Computed values

formula & space group & case & method & remark & result \\
\hline
rutile polymorph of TiO$_{2}$ & - & (001) layer biaxially strained by +0.5%, I212121 space group & r2SCAN+rVV10 & not checked against measurements; its symmetry isn't settled & mean bond length of Ti 1.957 Å; shortest bond of Ti 1.928 Å; effective coordination number of Ti 6; largest displacement of Ti from its ideal site 0.03 Å; largest displacement of O from its ideal site 0.00 Å \\
Y on Ti's site in amorphous TiN & - & mean over sites & RPBE on r2SCAN geometries & not checked against measurements; a learned potential made the glass & substitution energy (against bulk Y and bulk Ti) 0.42 eV \\
cubic rocksalt (B1) GaN with 8.33% scandium substitution on the cation sublattice & - & fully relaxed, single Ga$_{44}$Sc$_{4}$N$_{48}$ SQS & DFT-LDA & the same calculation in r2SCAN+rVV10 missed its lab check & energy relative to the wurtzite phase 717.2 meV per formula unit \\
gaseous TiCl(OEt)⁻ & - & doublet, anion of: chloro(ethoxo)titanium & B2GP-PLYP-D3(BJ)//ωB97X-D3(BJ) & spin-contaminated & electronic energy of the quartet relative to the doublet 0.41 eV \\
atomic F adsorbed on Mo/N-terminated β-Mo2N(001) & - & - & RPBE//rev-vdW-DF2 & the same calculation in rev-vdW-DF2 missed its lab check & adsorption energy (negative if bound) -4.89 eV; formation energy (against HF(g) and H2(g)) -1.21 eV \\
amorphous HfO$_{2}$ film surface with an areal OH density of 6.7/nm² & - & reaction Hf(NEtMe)4 → HfC12H32N4(H)* (in which the surface's O-H bond parts, with what it took from the surface in brackets; Hf(NEtMe)4 = tetrakis(ethylmethylamido)hafnium) at a full inhibitor layer of trimethoxy(propyl)silane (bound by Si(nPr)(OMe)3 + H* → SiC5H13O2* + CH4O; 2.5 per nm²), less one molecule per cell,, in-plane cell area 1.19 nm² & optB88-vdW//r2SCAN+rVV10 & not checked against measurements; crowded by its periodic images; one patch of a glass that a learned potential made & activation barrier (from the adsorbed state) 0.49 eV \\
a-SiOCN containing 11 at.% H (Si$_{40}$O$_{40}$N$_{18}$C$_{10}$H$_{14}$ cell) & - & one He atom & r2SCAN on r2SCAN+rVV10 geometries & not checked against measurements; the glass is a bond-switching model & solution energy at the lowest site (from the free gas, negative if bound, median over 5 cells) -0.01 eV \\
CH$_{3}$N* ⟶ CH$_{2}$N* + H* at the Ni-terminated (100) facet of δ-phase Ni$_{2}$Si (lattice constants b < a < c) & - & - & rev-vdW-DF2 & this method missed its lab check & activation barrier from the adsorbed reactant 0.71 eV \\
MoP & #187 & freestanding 3.02-nm-thick (0001)-oriented thin film, 19-atomic-layer slab with two Mo-terminated surfaces & PBEsol on rescaled r2SCAN geometries & this method missed its lab check on elements' work functions & work function 4.17 eV \\
unsupported (11-20) nanosheet of 10 cation layers taken from the wurtzite polymorph of GaN (P6_3mc) & - & after adsorption of 1 HF per 29 Å² on each of the two surfaces & r2SCAN+rVV10 & not checked against measurements & mean bond length of F bound to 1 cation (at the surface) 1.80 Å; mean Bader charge of F bound to 1 cation (at the surface) -0.76 e; mean bond length of N bound to 3 cations (at the surface) 1.86 Å; mean Bader charge of N bound to 3 cations (at the surface) -1.53 e; mean bond length of NH bound to 3 cations (at the surface) 1.95 Å; mean Bader charge of NH bound to 3 cations (at the surface) -1.03 e \\
gaseous MoI3 & - & name: molybdenum triiodide & ωB97M-V//ωB97X-D3(BJ) & not checked against measurements; probably a little low, as the bonds to iodine come out too short & vertical electron affinity 2.56 eV; anion vertical detachment energy 3.43 eV \\
the reaction Hf(N(CH3)2)2* → Hf(N(CH3)2)* + N(CH3)2* on Hf/N-terminated HfN(100) & - & - & r2SCAN+rVV10//rev-vdW-DF2 & this method puts whole depositions too far uphill; the program warned about an electronic state & reaction energy (each species adsorbed separately) 1.23 eV \\